Simulation summary

According to r2SCAN meta-GGA, K₂AcSbS₄ (P2/m) has a D_calc of 4.010 g/cm3, a mean NN distance of 2.948 Å, a cell parameter a of 7.348 Å, a lattice parameter b of 4.252 Å, a length of lattice vector c of 7.756 Å and a conventional unit-cell parameter β of 108.4 deg.
According to r2SCAN meta-GGA, MgZn₂SeTe₂ (P3m1) has a D_calc of 4.828 g/cm3, a mean NN distance of 2.602 Å, a cell parameter a of 4.287 Å, a length of lattice vector c of 10.57 Å and an average distance from the Mg site to its 4 nearest neighbors of 2.681 Å.